[r2SCAN+rVV10] a-HfO2 with a surface OH coverage of 6.7 per nm², full inhibitor layer of trimethylamine (bound by NMe3 → NMe3*), 1.19 nm² cell, 1.7 molecules per nm² (remark: one more molecule would fit; one patch of a glass that a learned potential made; this layer may not form): average N-Hf bond length to the surface = 2.58 Å, Bader charge of the largest adsorbed moiety of a molecule, averaged over the molecules = 0.03 e, change in cell dipole moment relative to the uninhibited surface, positive with the positive end outward = 0.46 e Å